{"formula": "TiCrP8", "sg": "C2", "xc": "AM05", "remark": "doubtful: it includes the strain energy of another functional's geometry", "energy of mixing from CrP4 and TiP4 in the C2/c structure [meV/atom]": 26.36}